HfTi3Mo2C4N2 (C2) / HSE06 hybrid DFT / formation energy -0.91 eV/atom
monoclinic MgZr3Ir2NiAlGa (No. 6) / SevenNet-0 (machine-learned potential) / volume 17.5 Å³/atom